Computed values

hydroxylated w-ZnO(0001) with a bridging OH coverage of 5.6 nm⁻², surface Zn atom (bonded to 5 O; 1.2 Å below the adsorbate-free surface's top heavy atom; one of 2 alike) beside reacted H2S (split into SH (on Zn) and H (on O)), θ = 0.92 nm⁻² | HSE06 ΔSCF on r²SCAN+rVV10 geometries (remark: its lab check passed, but had no case like this; the slab has an unscreened polarization field; the slab's own field lowers the top's lines by roughly 0.2 eV against the substrate's; other products may be lower) | binding energy offset of the zinc 2p3/2 photoemission peak from the substrate's own peak 0.27 eV
bare amorphous InGaZnO4, surface Zn atom (bonded to 3 O, and to N of the adsorbate; 1.6 Å below the adsorbate-free surface's top heavy atom) beside intact adsorbed NH3, coverage 0.86 per nm² | r²SCAN ΔSCF on r²SCAN+rVV10 geometries (remark: its lab check passed, but had no case like this; one small patch, and a learned potential made the glass) | binding energy offset of the zinc 2p3/2 photoemission peak from the substrate's own peak 0.36 eV | Zn 2p3/2 initial-state shift vs. the substrate line 0.18 eV | final-state relaxation term in BE(Zn 2p3/2) − BE(substrate Zn 2p3/2) 0.18 eV